{"compound": "baddeleyite-type HfO2", "system": "complex of carbon at the oxygen position and lanthanum at the hafnium position, charge -2, spin 1/2, on the O site with 4 Hf at a mean 2.20 Å, about C1 symmetry, nucleus: O with 3 Hf at 2.04 to 2.17 Å, 2.85 Å from the atom with the most spin", "method": "HSE06", "¹⁷O A-tensor eigenvalue of smallest magnitude [MHz]": -7.43, "principal component of A(¹⁷O) with the second-largest magnitude [MHz]": -7.57, "¹⁷O HFC principal value Aii (greatest in magnitude) [MHz]": -21.6, "core-polarization contribution to the ¹⁷O isotropic hyperfine coupling constant [MHz]": 3.63}